At the PBEsol level, a neutral missing Co atom in tetragonal Hf2FeIr2CoGa2 in P-4m2, tetragonal (32-atom cell) (remark: doubtful) shows a density of states within about 0.4 eV of the Fermi level of 0.342 states/eV per atom, a spin polarisation near the Fermi level of 8.94 % and a net spin moment of the cell of 1.299 μB. At the HISS level, a neutral W-on-Mo antisite in Ta3W2Mo3 in R-3m (32-atom cell) shows a density of states within about 0.4 eV of the Fermi level of 0.486 states/eV per atom.